{"compound": "tavorite FeSO4F", "space_group": "C2/c, No. 15", "system": "nitrogen-on-oxygen substitution (NO) (site 1 of 2), 1/16 substitution", "method": "LDA+U", "remark": "not the ground state; doubtful", "calculated largest E_g near the Fermi energy [eV]": 0.837}
{"compound": "Ba2AgCuTe2F2", "space_group": "P-4m2", "method": "WC", "calculated largest E_g near the Fermi energy [eV]": 1.340, "calculated energy separation between the highest filled and lowest empty states [eV]": 1.340}
{"compound": "Ag4TeO4S", "space_group": "P213", "system": "Cd substituting for Ag (3-fold site), 1 in 16", "method": "r2SCAN", "calculated largest E_g near the Fermi energy [eV]": 1.042, "calculated energy separation between the highest filled and lowest empty states [eV]": 0.000}
{"compound": "LiSbF6", "space_group": "R-3, No. 148", "method": "GW (G0W0 from r2SCAN)", "calculated largest E_g near the Fermi energy [eV]": 10.28, "calculated energy separation between the highest filled and lowest empty states [eV]": 10.28}
{"compound": "Cd3In2GeO8", "space_group": "P1", "system": "Ga substituting for Cd (site 1 of 3), 1 in 6", "method": "HSE06", "calculated largest E_g near the Fermi energy [eV]": 1.541, "calculated energy separation between the highest filled and lowest empty states [eV]": 0.000}
{"compound": "Ga4Al2AsSb5", "space_group": "P1, No. 1", "method": "HSE06", "calculated largest E_g near the Fermi energy [eV]": 1.134, "calculated energy separation between the highest filled and lowest empty states [eV]": 1.134}
{"compound": "Y3Sc2In3N8", "space_group": "Cm", "system": "Zr substituting for Sc (site 2 of 2), 1 in 4", "method": "HSE06", "calculated largest E_g near the Fermi energy [eV]": 1.749, "calculated energy separation between the highest filled and lowest empty states [eV]": 0.000}
{"compound": "Ga3Al3P5Sb", "space_group": "P3m1, No. 156", "method": "HSE12s", "calculated largest E_g near the Fermi energy [eV]": 0.409, "calculated energy separation between the highest filled and lowest empty states [eV]": 0.409}
{"compound": "TiSnS4", "space_group": "P2221, No. 17", "method": "HSE06", "calculated largest E_g near the Fermi energy [eV]": 2.401, "calculated energy separation between the highest filled and lowest empty states [eV]": 2.401}
{"compound": "SnGeBi4Te8", "system": "antimony-on-bismuth substitution (SbBi) (site 1 of 2) in a sheet, with 12.5% antimony", "method": "N12-SX", "calculated largest E_g near the Fermi energy [eV]": 1.022, "calculated energy separation between the highest filled and lowest empty states [eV]": 1.022}
{"compound": "PbSnSTe", "space_group": "P-1", "system": "neutral S-on-Sn antisite, 32-atom cell", "method": "LC-ωPBE", "remark": "doubtful: the k-mesh, or the interpolation on it, may be too coarse", "calculated largest E_g near the Fermi energy [eV]": 2.828, "calculated energy separation between the highest filled and lowest empty states [eV]": 2.828}
{"compound": "Pb3ZrTi2O9", "space_group": "Pm, No. 6", "system": "nitrogen-on-oxygen substitution (NO) (site 8 of 9), with 5.56% nitrogen", "method": "HSE06", "calculated largest E_g near the Fermi energy [eV]": 1.602, "calculated energy separation between the highest filled and lowest empty states [eV]": 1.138, "net spin magnetisation per cell [Bohr magnetons]": 1, "maximum local spin moment [Bohr magnetons]": 0.528}